Within vdW-DF-cx, a vanadium-for-tungsten substitution in C5 Si4 W1 (R3m) (1 out of 4) (remark: doubtful: it includes the strain energy of another functional's geometry) is found to have a substitution energy E_sub of -0.96 eV.
A bismuth-for-selenium substitution (Bi_Se) in Se2 Te4 Zr3 (P-3m1) (1 out of 8) was studied in r²SCAN (remark: doubtful: it includes the strain energy of another functional's geometry), where its substitution energy E_sub equals 2.70 eV.
A bismuth-for-niobium substitution (Bi_Nb) in diniobium carbide (P-3m1) (1 out of 18) was studied in r²SCAN, where its substitution energy E_sub equals 4.22 eV.
Si substituting for Pt in L12 Fe3Pt (Pm-3m) (1 in 8) was studied in HSE06 (remark: doubtful: it includes the strain energy of another functional's geometry), where its substitution energy E_sub equals 1.26 eV.
Within r2SCAN+SOC, an antimony-for-silicon substitution (Sb_Si) in Ag2 Cu1 S4 Si1 (I-4) (1 out of 4) (remark: doubtful: it includes the strain energy of another functional's geometry) is found to have a substitution energy E_sub of 1.67 eV.
A phosphorus-for-oxygen substitution (P_O) (site 2 of 3) in Ge1 O8 S2 (C2/m) (1 out of 24) was studied in r2SCAN+D3(BJ), where its substitution energy E_sub equals 4.78 eV.
Within PBEsol, a zinc-for-iron substitution (Zn_Fe) in Al2 Fe2 Ir2 Ti1 Zr1 (P-4m2) (1 out of 8) is found to have a substitution energy E_sub of 0.62 eV.
A lutetium-for-indium substitution (Lu_In) in indium monotelluride-II (1 out of 16) was studied in MACE-MPA-0 (machine-learned potential), where its substitution energy E_sub equals -2.14 eV.
Within HSE06, an indium-for-zinc substitution (In_Zn) in Hg2 Mg1 Se5 Zn2 (I-4m2) (1 out of 10) (remark: doubtful: it includes the strain energy of another functional's geometry) is found to have a substitution energy E_sub of 1.19 eV.
Within r²SCAN, Sn substituting for Al in Ce3AlC (Pm-3m) (1 in 8) (remark: doubtful) is found to have a substitution energy E_sub of -1.47 eV.
Within SevenNet-0 (machine-learned potential), a zirconium-for-vanadium substitution (Zr_V) in Ni9 Sc2 V1 (P4/mmm) (1 out of 4) is found to have a substitution energy E_sub of -0.72 eV.
Within r2SCAN+rVV10, a bismuth-for-tellurium substitution (Bi_Te) (site 5 of 10) in Ta4 Te10 W1 (Cm) (1 out of 30) is found to have a substitution energy E_sub of 1.58 eV.
Within HSE06, a gallium-for-zinc substitution (Ga_Zn) in Mo1 Ta2 Zn1 (P4/mmm) (1 out of 8) is found to have a substitution energy E_sub of -0.67 eV.
Ag substituting for Al (next to 6 Al and 8 Ru) in Ru2Al3 (I4/mmm) (1 in 15) was studied in optB88-vdW (remark: doubtful: it includes the strain energy of another functional's geometry), where its substitution energy E_sub equals 2.85 eV.
Within HSE06, a phosphorus-for-carbon substitution (P_C) in C1 Ga1 Ti6 (R-3) (1 out of 4) (remark: doubtful: it includes the strain energy of another functional's geometry) is found to have a substitution energy E_sub of 1.08 eV.
Within HSE06, a germanium-for-antimony substitution (Ge_Sb) in Ba2 O6 Sb1 Sc1 (Fm-3m) (1 out of 4) (remark: doubtful: it includes the strain energy of another functional's geometry) is found to have a substitution energy E_sub of 2.46 eV.
A silicon-for-aluminum substitution (Si_Al) (site 1 of 3) in Al3 Ga4 In1 Se8 (P3m1) (1 out of 12) was studied in PET-OMat-S+D3(BJ) (machine-learned potential), where its substitution energy E_sub equals 1.65 eV.
A vanadium-for-tin substitution in Ag2 S3 Se1 Sn1 Sr1 (P1) (1 out of 4) was studied in r²SCAN, where its substitution energy E_sub equals -1.02 eV.
Within HSE06, a chlorine-for-fluorine substitution (Cl_F) in F8 Sr1 Y2 (P4/mmm) (1 out of 24) is found to have a substitution energy E_sub of 2.66 eV.
A tin-for-lead substitution (Sn_Pb) in Pb1 Rb2 S4 Th1 (P2/m) (1 out of 4) was studied in HSE06, where its substitution energy E_sub equals 0.50 eV.
Within PBEsol, a silicon-for-gallium substitution (Si_Ga) (next to 4 Sb) in Ga2 In2 P1 Sb3 (Amm2) (1 out of 8) is found to have a substitution energy E_sub of 0.76 eV.
A bromine-for-tellurium substitution (Br_Te) in K1 Mg1 Si1 Te4 Tl1 (I222) (1 out of 16) was studied in PBEsol, where its substitution energy E_sub equals -0.21 eV.
A gallium-for-silicon substitution (Ga_Si) in F1 Li1 O4 Si1 Sr2 (P2₁/m) (1 out of 4) was studied in PBEsol, where its substitution energy E_sub equals 6.30 eV.
A lead-for-tin substitution (Pb_Sn) in Ir1 Sn2 Zr6 (P-62m) (1 out of 6) was studied in HSE06, where its substitution energy E_sub equals 0.70 eV.